Calculated properties

TaCl₅(ads) → TaCl₄(ads) + Cl(ads) on Si-terminated TaSi₂(10-12) at an Cl precoverage of 7.9 nm⁻², cell cross-section 1.53 nm^2 | RPBE//rev-vdW-DF2 (remark: the surface itself rearranges; the layer rearranges into a lower form than its reference; the layer has a lower arrangement that the search missed; the saddle has no imaginary mode on a rigid slab; counts from the reactant's rearranged layer; the top may be too high, as its layer is in a higher form than the reactant's; may include a further rebuilding of the surface; the reactant is unbound in this method, so this means little) | activation energy from the adsorbed reactant 3.38 eV
reaction MoCp2Cl2* → MoCpCl2* + (Cp)* on Mo(110) precovered with 9.1 NH per nm², cell cross-section 1.75 nm^2 | optB88-vdW//rev-vdW-DF2 (remark: the same calculation in rev-vdW-DF2 missed its lab check on clean surfaces' barriers; the layer rearranges into a higher form than its reference, and a lower one may exist; an adsorbed state may be short-lived; the layer has a lower arrangement that the search missed; only an estimate, as no saddle converged) | activation energy from the adsorbed reactant 0.90 eV
SiH₂I₂* → SiH₂I* + I* on Co/Si-terminated CoSi₂(110) | rev-vdW-DF2 (remark: this method missed its lab check; it probably has a faster way to split) | activation energy from the adsorbed reactant 0.26 eV | apparent activation energy relative to the gas-phase reactant -0.72 eV
reaction Rh(EtCp)(cod)* → Rh(cyclo[CH2CH2CHCHCH2CHCHCH])(EtCp)* + H* on Rh(211) precovered with 1.1 (EtCp) per nm², 1.78 nm² cell, cod: 1,5-cyclooctadiene | RPBE//rev-vdW-DF2 (remark: an adsorbate's ring lies on the surface, and has nearly left its metal; the reactant is unbound in this method, so this means little) | activation energy from the adsorbed reactant 1.78 eV